Computed values

1. lanthanum cobalt arsenide LaCo2As2 (Fmmm): r2SCAN meta-GGA unit-cell parameter a 5.765 angstrom, lattice constant b 5.767 angstrom, unit-cell parameter c 10.37 angstrom, mass density 7.830 g/cm^3, mean nearest-neighbour distance 2.512 angstrom, average distance between As and its 4 nearest neighbours 2.331 angstrom
2. Cu2Ca2AsSb (Amm2): r2SCAN meta-GGA unit-cell parameter a 8.093 angstrom, lattice constant b 4.305 angstrom, unit-cell parameter c 7.455 angstrom, mass density 5.164 g/cm^3, mean nearest-neighbour distance 2.708 angstrom, average distance between Sb and its 3 nearest neighbours 2.485 angstrom
3. AlGeO3 (P-31m), under 2.5 GPa pressure: r2SCAN meta-GGA unit-cell parameter a 4.802 angstrom, unit-cell parameter c 5.738 angstrom, mass density 4.277 g/cm^3, mean nearest-neighbour distance 1.802 angstrom, shortest bond length from Ge to its first coordination sphere 1.781 angstrom, longest Ge bond length in the first coordination shell 1.781 angstrom
4. Mo2TiSi2C5 (P3m1): r2SCAN meta-GGA unit-cell parameter a 3.168 angstrom, unit-cell parameter c 13.59 angstrom, mass density 5.006 g/cm^3, mean nearest-neighbour distance 1.946 angstrom